DFT results

Within PET-OMat-S (machine-learned potential), the Sr-Mg-Cd compound SrMg3Cd2 (#191) is found to have an elastic constant C44 of 20.07 GPa, a Poisson's ratio (Hill average) of 0.296, a longitudinal speed of sound in a polycrystal of 3.654 km/s, a transverse speed of sound in a polycrystal of 1.967 km/s and an elastic Debye temperature of 218.8 K.
Within HSE06, cadmium tin zinc telluride (CdSnZn2Te4) (#12) (+3% biaxial strain in the (010) plane) is found to have a volume of 27.4 Å³ per atom.
Within r2SCAN, LiInS (Cmcm) (remark: without LO-TO splitting) is found to have a highest zone-center phonon frequency of 289 cm⁻¹.
Within PET-OMat-S (machine-learned potential), the Nb-Ni compound NbNi2 (#71) is found to have a lowest optical phonon at the zone centre (negative if imaginary) of 172.7 cm⁻¹.
strontium aluminum carbide (SrAl2C2) (#164) (+0.5% biaxial strain in the (0001) plane) was studied in r2SCAN, where its energy relative to the unstrained cell equals 0.633 meV/atom and its mean in-plane stress, positive in tension equals 1.494 GPa.
Within Stillinger-Weber (force field), Cd4HgS2Te3 (#160) is found to have a volume of 30.0 Å³ per atom.
Within r2SCAN+rVV10, scandium telluride (Sc4Te3) (#166) (on the lattice of Sc4Se3) is found to have a mean distance to the nearest neighbour of 2.734 Å and a mean distance from the Te site to its 6 nearest neighbours of 2.741 Å.
Within r2SCAN, rubidium potassium zirconium fluoride (RbKZrF6) (#149) is found to have a calculated band gap of 7.72 eV.